compound & symmetry & functional & remark & result & observed \\
\hline
β-AlGaO$_3$/β-Ga$_2$O$_3$ heterojunction (substrate: β-Al$_{0.75}$Ga$_{1.25}$O$_3$(001)) & - & a dielectric-dependent hybrid + SOC & this method failed a lab check: barrier for holes & hole barrier from β-AlGaO$_3$ into β-Ga$_2$O$_3$ -0.0993 eV & - \\
hexagonal C(0001)/rhombohedral Ga$_2$O$_3$(0001) stack & - & r2SCAN+rVV10 with HSE06 band edges & this method failed a lab check: a barrier's change between two metals on one substrate & electron Schottky barrier 1.96 eV; hole Schottky barrier 2.67 eV & C on Ga2O3 (β): Schottky barrier for electrons 1.5 eV (single crystal, (-201) face, graphitic carbon contact, after annealing at 595 K in N2, I-V) \\
tetragonal HfO$_2$(100) on a SnTe(110) substrate & - & r2SCAN+rVV10 with HSE06 band edges & - & hole barrier from HfO$_2$ into SnTe -3.94 eV; electron barrier from SnTe into HfO$_2$ 2.11 eV & - \\
P6/mmm YSi2(10-11) on Fm-3m SnF3(111) & - & r2SCAN+rVV10 & - & shortest interatomic distance across the interface 2.24 angstrom; dipole-induced potential shift at the interface -0.397 eV & - \\
film of V on Cd$_2$SeTe(110) & - & DFT (r2SCAN) & - & energy per unit interface area 0.307 J m⁻² & - \\
RbHoSe$_2$(0001)/CaSe(100) & - & r2SCAN+rVV10 & - & W$_{sep}$ 0.162 J m⁻²; shortest interatomic distance across the interface 3.64 angstrom; dipole-induced potential shift at the interface -0.752 eV & - \\
Fm-3m LiI(100) on P63/mmc MoSe2(0001) & - & r2SCAN+rVV10 with HSE06 band edges & - & hole barrier from LiI into MoSe$_2$ -0.843 eV; electron barrier from MoSe$_2$ into LiI 2.72 eV & - \\
Ta$_2$N(10$\bar{1}$0)/Y$_2$Ti$_2$O$_7$(100) stack & - & r2SCAN+rVV10 with HSE06 band edges & this method failed a lab check: a barrier's change between two metals on one substrate & electron Schottky barrier 0.460 eV; hole Schottky barrier 4.04 eV & - \\
V(110)/Gd$_2$O$_3$(110), coincidence cell 2 & - & r2SCAN+rVV10 & this method failed a lab check: work of separation & W$_{sep}$ 1.77 J m⁻² & - \\
Ni$_3$P(100)/K$_2$HgO$_2$(001) & - & r2SCAN+rVV10 & - & shortest interatomic distance across the interface 1.86 angstrom; dipole-induced potential shift at the interface 3.47 eV & - \\
TiN(100)/TlBiTe$_2$(10$\bar{1}$4) & - & r2SCAN+rVV10 & this method failed a lab check: work of separation & W$_{sep}$ 0.753 J m⁻² & - \\
Ta$_2$N(10$\bar{1}$0)/LiB$_3$O$_5$(100) & - & r2SCAN+rVV10 & this method failed a lab check: work of separation & W$_{sep}$ 1.20 J m⁻² & - \\
TiAl$_3$(001)/CaTiO$_3$(010) & - & r2SCAN+rVV10 & this method failed a lab check: work of separation & W$_{sep}$ 2.38 J m⁻² & - \\
GaAuK & Pnma & DFT (r2SCAN) & - & atomic volume 24 Å^3/atom & - \\
Pa-3 RuSe2(100) on F-43m TaRuSb(100) & - & r2SCAN+rVV10 & - & W$_{sep}$ 2.52 J m⁻²; shortest interatomic distance across the interface 2.56 angstrom; dipole-induced potential shift at the interface 0.644 eV & - \\
BeSiN$_2$(100)/MgO(100) & - & r2SCAN+rVV10 & - & W$_{sep}$ 1.47 J m⁻²; shortest interatomic distance across the interface 1.74 angstrom; dipole-induced potential shift at the interface 2.34 eV & - \\